First-principles data

formula	system	method	Einstein wavenumber ν̃_E in the stiffest direction with the remaining atoms held fixed [cm⁻¹]	Einstein-oscillator wavenumber ν̃_E for one atom vibrating along its second-stiffest axis in an otherwise rigid lattice [cm⁻¹]	Einstein-oscillator wavenumber ν̃_E for one atom vibrating along its axis of smallest force constant in an otherwise rigid lattice [cm⁻¹]
α-GaN	nearest-neighbor Ca_Ga–P_N pair, charge 0, C3v symmetry, atom: the defect's P, with 3 Ga and 1 Ca as neighbours	r2SCAN	421	418	318